Simulation summary

compound  symmetry  case  method  remark  result  measured
Si3GeC2  Cc  (010) surface, 15.2 Å film  HSE06  -  theoretical direct band gap 1.042 eV  -
LaYO3  C2/m  (001) surface, 5.7 Å film  vdW-DF-C09  -  theoretical direct band gap 3.873 eV  -
Sc3In2N5  C2/m  (100) surface, 9.3 Å film  PBE  -  mean nearest-neighbour (NN) spacing 2.172 Å; distance between the top and bottom atomic planes of the slab 8.203 Å; shortest interatomic distance 2.012 Å  -
manganese germanide Mn3Ge  Pm-3m, #221  (111) facet, 8.3 Å film  PBEsol  -  electron work function 4.68 eV  -
In-Au-Bi compound InAu2Bi  P-6m2, #187  -  PET-OMAD-S (machine-learned potential)  -  bulk elastic modulus 83 GPa  -
palladium boride Pd3B  Pnma, #62  (001) facet, 7.2 Å film  PBEsol  -  mean nearest-neighbour (NN) spacing 2.074 Å; distance between the top and bottom atomic planes of the slab 5.530 Å; shortest interatomic distance 2.014 Å  -
potassium tungsten chloride K2WCl6  Fm-3m, #225  neutral vacancy on the K sublattice, 36-atom cell  PBEsol  -  electronic DOS in a window of about ±0.4 eV centered on the Fermi energy 0.707 states/eV per atom  -
Zr2Co2PSb (11-20) surface  R3m, #160  6.3 Å film  PBE  -  theoretical band gap 0.00 eV  -
NaFeAs  P4/nmm  W substituting for Na, 1 in 8  PBE  -  substitutional energy 2.17 eV  -
SnGe  F-43m  neutral Sn vacancy, 32-atom cell, Sn-rich  LAK  doubtful: it includes the strain energy of another functional's geometry  E_f 3.36 eV  -
1T-SnS2  -  -  LDA  doubtful: it includes the strain energy of another functional's geometry  heat of formation -0.52 eV/atom  formation enthalpy = -40 kcal/mol (298 K)
Ca3CTe  Pm-3m  -  MACE-MPA-0 (machine-learned potential)  -  bulk elastic modulus 41 GPa  -
beryllium cadmium mercury selenide BeCdHgSe3  P3m1, #156  Al atom occupying a Be lattice site, 1 in 4  r2SCAN  -  theoretical widest band gap in the vicinity of the Fermi level 0.375 eV; theoretical gap between the highest occupied and lowest unoccupied levels 0.000 eV  -
ThAgPO (100) surface  P4/nmm, #129  9.9 Å film  r2SCAN  -  mean nearest-neighbour (NN) spacing 2.438 Å; distance between the top and bottom atomic planes of the slab 8.047 Å; shortest interatomic distance 2.193 Å  -
HfN  F-43m  Ta substituting for Hf, 1 in 16  PBE  -  lattice constant a 4.897 Å; mean dopant–neighbour distance over the 4 closest atoms 2.075 Å; change in average atomic volume -0.635 %  -
Hg2ZnTeS2  Imm2, #44  -  PET-MAD-S 1.6 (machine-learned potential)  -  cell volume per atom 26.6 A^3/atom  -
zirconium hafnium oxide ZrHfO4  Pmmn, #59  (010) facet, 3.5 Å film  LDA  -  EA 2.71 eV  -
HfZrN  Pmn21  (100) surface, 6.6 Å film  LDA  doubtful: it includes the strain energy of another functional's geometry  surface formation energy 2.74 J/m2  -
TaNbW2S8  P1  Mo substituting for W (site 2 of 2), 1 in 4  PET-MAD-S 1.6 (machine-learned potential)  doubtful: it includes the strain energy of another functional's geometry  substitutional energy -0.20 eV  -
Ta2Nb3CN4  I4/mmm  -  PET-OMat-S (machine-learned potential)  without LO-TO splitting  highest phonon wavenumber at q = 0 (without LO–TO splitting) 680 1/cm  -
indium gallium nitride InGa2N3  Cm, #8  Al atom occupying an In lattice site (site 1 of 2), 1 in 4  PBEsol  -  theoretical widest band gap in the vicinity of the Fermi level 0.973 eV; theoretical gap between the highest occupied and lowest unoccupied levels 0.973 eV  -
iron indium sulfide FeIn2S4  I4_1/amd, #141  -  PBEsol  -  electronic DOS in a window of about ±0.4 eV centered on the Fermi energy 0.380 states/eV per atom; spin polarisation near the Fermi level -91.30 %; largest local spin magnetic moment μ_spin 3.054 Bohr magnetons  -
TiBr3  R-3  -  PBE+D3(BJ)  -  net spin moment 0.25 μB per atom  -
titanium oxide TiO2  Pnma, #62  (001) facet, 18.0 Å film  PBEsol  -  EA 3.96 eV  TiO2 (phase not stated): electron affinity = 3.9 eV